DFT results

When orthorhombic PtSi (space group Pnma) (biaxially strained by -2.4% in the (001) plane) is calculated with r2SCAN (remark: doubtful: the k-mesh, or the interpolation on it, may be too coarse), the density of states within about 0.2 eV of the Fermi level is 0.216 states/eV per atom.
When cubic perovskite cesium cadmium fluoride (biaxially strained by -0.8% in the (001) plane) is calculated with HSE06, the calculated band gap is 5.43 eV.